Simulation summary

Compound  Space group  Theory  Remark  Energy of the lowest plasmon for the best-conducting or the mean polarisation [eV]
Na₃Ba₂N  P-3m1  r2SCAN, for the best-conducting or the mean polarisation  above a zero of ε1 at 2.30 eV that is too damped to count  5.15